Computed values

## amorphous SiO₂ with 4.1 OH per 100 Å² of surface, MoCl5 adsorbed on a full inhibitor layer of butylphosphonic acid (bound by BuPO3H2 + OH* → PC4H10O3* + H2O; 3.4 per nm²), less one molecule per cell,, 1.45 nm² cell
optB88-vdW//r2SCAN+rVV10 results
remark: not checked against measurements; one patch of a glass that a learned potential made; the slab has a lower form
molecular adsorption energy (negative if bound): -1.87 eV